First-principles data

HSE run on N_O defect near the interface between amorphous Al₂O₃ and the amorphous InGa₃Zn₂O₈ beneath it, a-Al₂O₃ side, 1.8 Å from interface 1, local coordination 2 Al + 1 Ga (remark: one site in one model) finished: net spin moment of the cell at charge +1 = 0.00 μB, minimum bond length at the N atom (N–O bond), charge state +1 = 1.532 angstrom, net atomic charge on the N atom from IAO population analysis, charge state +1 = -0.60 e
HSE run on Hf on Si's site near the interface of monoclinic HfO2(001) on amorphous SiO2, a-SiO₂ side, 1.6 Å from interface 2, site with 4 O nearest neighbors (remark: one site in one model; one charge is only metastable; includes a wider rearrangement of the stack; its depth differs with its charge; this method missed its lab check; includes rebonding) finished: total mass-weighted displacement, +1/0 = 26.2 amu^½ Å
r²SCAN run on Ta₃N₅ in No. 63, Au at an interstitial site finished: shortest Au–N bond length, q = +3 = 2.10 angstrom, shortest Au–N bond length, q = +1 = 2.11 angstrom
DD-PBE0 on HSE06 geometries run on GaP, pair made of a Si dopant on a Ga site and a vacant P site, charge +1, spin 1/2, about Cs symmetry, nucleus: Ga with 3 P at 2.38 to 2.44 Å, 3.65 Å from the atom with the most spin, mean of 2 alike (remark: this charge is never the stable one; the isotropic part lacks core polarization) finished: A_iso(⁶⁹Ga) = 372 MHz, dipolar hyperfine coupling T(⁶⁹Ga) (A∥ = A_iso + 2T) = 15.7 MHz
one-shot HSE06 on r2SCAN+rVV10 orbitals and geometries run on a free-standing (001) film of 6 cation layers cut from antipolar orthorhombic (Pbca) Hf0.5Zr0.5O2, indexed on a 10.0 × 5.2 × 5.1 Å cell, Hf and Zr in alternate planes, bare, doped with 2 N for O and 1 O vacancy per 53 Å² cell, dopants in the middle layers (remark: not checked against measurements; the doped film is only metastable; includes a lasting rearrangement of the host; includes a rearrangement of a face) finished: solution energy with NH₃ consumed and H₂O released = 2.688 eV per N
HSE06-D3(BJ)//r2SCAN+rVV10 with a CCSD(T) cluster correction run on low-cristobalite SiO₂(101) with 4.9 NH₂ per square nanometre, etch step (*O)2SiF2 + HF(g) + H2O(g) → (*O)SiF3 + *OH + H2O(g) (HF breaking the Si-O back bond, with H2O as the proton's relay; once the site has reacted with 1 HF), simulation cell of 1.63 nm² (remark: not checked against measurements; the surface is metastable, as it has a lower form) finished: co-adsorption energy of the two reactant molecules (negative if bound) = -1.16 eV, ΣE(isolated products) − ΣE(isolated reactants) = -0.14 eV, ΔE (separated reactants → adsorbed products) = -0.73 eV
harmonic transition-state theory on optB88-vdW//rev-vdW-DF2 run on cyclo[C(CH₃)CH₂CH₂CHCH]* splitting into MeCpH* and H* on (100)-oriented Ir, MeCpH: 1-methylcyclopentadiene (remark: the same calculation in rev-vdW-DF2 missed its lab check on barriers) finished: log10 k_fwd (s⁻¹) at 200 °C = 12.1, log10 k_fwd (s⁻¹) at 300 °C = 12.3, log10 k_fwd (s⁻¹) at 400 °C = 12.4, lg(k_rev/s⁻¹) at 300 °C, site-normalised, unit coverages = 4.4
r²SCAN run on tetragonal HfO₂, K at an interstitial site (remark: this charge state isn't settled) finished: shortest K–O bond length, q = +1 = 2.32 angstrom, shortest K–O bond length, q = 0 = 2.33 angstrom, shortest K–O bond length, q = -1 = 2.40 angstrom, shortest K–O bond length, q = -2 = 2.37 angstrom
r²SCAN run on cubic La₂O₃, Pt dopant on a La site, Wyckoff 24d, CN = 6 (O), d_avg = 2.45 Å finished: shortest Pt–O bond length, q = +4 = 1.92 angstrom, Δr(Pt) from the lattice site, q = +4 = 0.03 angstrom, shortest Pt–O bond length, q = +3 = 1.91 angstrom, Δr(Pt) from the lattice site, q = +3 = 0.00 angstrom, shortest Pt–O bond length, q = +2 = 2.01 angstrom, Δr(Pt) from the lattice site, q = +2 = 0.05 angstrom
r²SCAN run on amorphous In-Ga-O with In:Ga = 1:2, Ga atom (bonded to 5 O; to 6 O without the defect; 3.94 Å from the defect) at an O vacancy (charge +2; the missing O was bonded to 1 In and 2 Ga; nearest metals Ga at 2.1 Å, Ga at 2.2 Å, In at 2.9 Å, In at 3.3 Å and Ga at 3.4 Å) (remark: such values missed their lab check; a learned potential made the glass) finished: ⁷¹Ga C_Q = -18.0 MHz, ηQ = 0.80
CCSD(T) with measured sublimation enthalpies and rev-vdW-DF2's formation energy of the solid run on reaction 5 MoH2Cp2(g) + 3 SiCl4(g) + 11 H2(g) → Mo5Si3(s) + 5 CpH(g) + 15/2 C2H4(g) + 5 C2H2(g) + 12 HCl(g) finished: enthalpy change of the reaction at 298 K = 14.12 eV
DD-PBE0 on HSE06 geometries run on m-ZrO₂, pair made of a Nb dopant on a Zr site and a Sr dopant on a Zr site, charge -2, spin 1/2, about C1 symmetry, nucleus: Nb with 7 O at 1.94 to 2.29 Å, part of the defect and with the most spin (remark: transition-metal guests' couplings missed their lab check; much of the isotropic part may be the PAW potential's error; the PAW potential put a test molecule's isotropic part far off; the orbital term is left out, and may be large) finished: ⁹³Nb Fermi contact hyperfine coupling a_iso = -242 MHz
GGA-PBEsol run on Mo in No. 229, chromium atoms randomly occupying molybdenum lattice sites, c = 6.0/100 per lattice site, FM starting guess finished: N(EF) = 0.58 states/(eV atom)
binary-encounter-Bethe (BEB) theory on G0W0 levels//ωB97X-D3(BJ) run on gaseous CH3CHF2, name: 1,1-difluoroethane (remark: not checked against measurements) finished: electron collisional ionisation rate coefficient in a Maxwellian plasma with kT_e = 2 eV = 2.9e-17 m³/s, electron collisional ionisation rate coefficient in a Maxwellian plasma with kT_e = 3 eV = 4.3e-16 m³/s, electron collisional ionisation rate coefficient in a Maxwellian plasma with kT_e = 5 eV = 4.5e-15 m³/s, electron collisional ionisation rate coefficient in a Maxwellian plasma with kT_e = 10 eV = 3.3e-14 m³/s
GGA-PBEsol run on GaSb in No. 216, under uniaxial tension along [110], all other stress components relaxed finished: true tensile stress at 15% strain = 7.61 GPa, true tensile stress at 17.5% strain = 7.78 GPa, true tensile stress at 18.8% strain = 7.88 GPa, true tensile stress at 20% strain = 7.79 GPa, true tensile stress at 20.6% strain = 7.70 GPa, true tensile stress at 21.2% strain = 7.27 GPa
HSE run on N vacancy with added H near the Al₂O₃/Al₀.₂₅Ga₀.₇₅N(0001) interface, 1.5 Å inside Al₀.₂₅Ga₀.₇₅N from interface 1, Al₂O₃/Al₀.₂₅Ga₀.₇₅N on the (0001) Ga face (remark: one site in one model; includes a wider rearrangement of the stack; its depth differs with its charge; not checked against measurements) finished: binding energy Eb referenced to an isolated H atom, positive for a bound state, with the defect charge unchanged at -1 = 2.15 eV, binding energy Eb referenced to an isolated H atom, positive for a bound state, with the defect charge unchanged at -2 = 2.79 eV
HSE run on alpha-Al₂O₃, pair made of a Zr dopant on an Al site and H at an interstitial site, energetically preferred configuration in each charge state (remark: not checked against measurements) finished: relaxation volume (charge state -1, electron reservoir at the VBM) = 15.7 Å3, V_rel (q = -1, EF = CBM) = 7.5 Å3
rev-vdW-DF2//r2SCAN+rVV10 run on trisilylamine adsorbed on a free monolayer of WS2, not dissociated, surface concentration 0.72E14 cm-2 (remark: not checked against measurements) finished: adsorption energy (negative if bound) = -0.48 eV
LDA run on Mg/Hf co-doped zinc-blende AlN (25% Mg and 25% Hf, as fractions of cation sites), fully relaxed, single Al₂₄Mg₁₂Hf₁₂N₄₈ SQS (remark: not checked against measurements) finished: E − Ewz = -20.1 meV per formula unit
LDA run on polar orthorhombic (Pca21) Hf0.5Zr0.5O2 with Al on 6.25% of the cation sites and F on 3.12% of the anion sites, stress-free, one quasi-random Hf15Zr15Al2O62F2 cell, lowest unconstrained path found for polarization reversal in 32 formula units (remark: not checked against measurements) finished: energy barrier for polarization reversal = 43.2 meV per formula unit
vdW-DF2 run on WCl₅ adsorption complex on clean Ta(110), coverage 0.81 per nm², reacted: split into WCl (on Ta) and 4 × Cl (on Ta), 4 W-Cl bonds opened (remark: the same calculation in r2SCAN+rVV10 missed its lab check; other products may be lower) finished: energy change on reactive adsorption of the gas-phase molecule (negative if exothermic) = -7.72 eV
HSE run on P vacancy with added H near the interface of pseudomorphic In₀.₅Ga₀.₅As on InP(001), located in InP, interface 1 at a distance of 2.3 Å (remark: one site in one model; one charge is only metastable; this method missed its lab check) finished: E(+2/+1) − EV, with EV of In₀.₅Ga₀.₅As = 0.52 eV, E(0/-1) − EV, with EV of In₀.₅Ga₀.₅As = 1.00 eV, E(0/-2) − EV, with EV of In₀.₅Ga₀.₅As = 0.97 eV, E(-1/-2) − EV, with EV of In₀.₅Ga₀.₅As = 0.94 eV
r2SCAN+rVV10 run on Ge(001)-(2×1) with all other surface sites capped by Cl, reaction H2O(g) → OH* + H* (dissociative adsorption) at the two atoms of one dimer (bare Ge and bare Ge), A = 2.56 nm² per surface cell finished: TS distance between the O and Ge atoms that become bonded = 1.91 angstrom, TS distance between the H and Ge atoms that become bonded = 1.76 angstrom, R(O-H) in the transition-state geometry, bond broken = 1.40 angstrom, lower bound on the imaginary frequency of the transition state = 1247 cm^-1
PBEsol ΔSCF on r2SCAN+rVV10 geometries run on β-Si3N4(0001) with 6.0 OH and 6.0 NH per nm², Ga atom (bonded to 3 C, and to O of the surface) of intact adsorbed GaMe3, coverage 0.67 per nm² (remark: its lab check passed, but had no case like this; the surface is metastable, as it has a lower form; its calibration, in a metal, may not carry over) finished: Ga 2p3/2 BE (vs. E_vac of the adsorbate-free surface, one-point calibration to experiment) = 1121.86 eV